Calculated properties

Compound  Symmetry  Theory  Result
trigonal Cd₅ZnS₆  P3m1  PBE  atomic volume 25.5 Å3/atom
TiH2  P42/mnm  PBEsol  density of states within about 0.2 eV of the Fermi energy 0.307 states/eV per atom; orientationally averaged unscreened plasma frequency 2.499 eV; basal-plane Drude plasma energy ħω_p 2.628 eV; product of resistivity and electron mean free path, averaged over directions 23.83 10⁻¹⁶ Ω m²; basal-plane ρλ 22.84 10⁻¹⁶ Ω m²; ΔE vs. fluorite phase 240.5 meV per atom
tetragonal AgCu₂AuSn₂  I4mm  PBE  density of states within about 0.2 eV of the Fermi energy 0.337 states/eV per atom
Gd2SeP  R-3m  PBEsol  E_form -1.87 eV per atom